{"formula": "AuPt", "sg": "P4/mmm, No. 123", "case": "3 + 3 superlattice", "xc": "EAM (force field)", "cell volume per atom [Å³/atom]": 16}
{"formula": "Heusler HfPd2Sn", "sg": "Fm-3m", "case": "+1.6% biaxial strain in the (001) plane", "xc": "r2SCAN", "cell volume per atom [Å³/atom]": 18}
{"formula": "fcc copper", "case": "+1% uniaxial strain along [001]", "xc": "r²SCAN+D3(BJ)-ATM", "calculated energy band gap [eV]": 0.0, "expt.": "unstrained Cu (Fm-3m): band gap = 0 eV (a metal, no gap)"}
{"formula": "niobium gallium carbide MAX phase", "case": "+0.8% biaxial strain in the (10-10) plane", "xc": "PBEsol+DMFT", "largest long-lived d-shell local moment in the paramagnetic state [μ_B]": 0.075, "largest instantaneous d-electron local moment [μ_B]": 1.694, "effective mass enhancement": 1.083}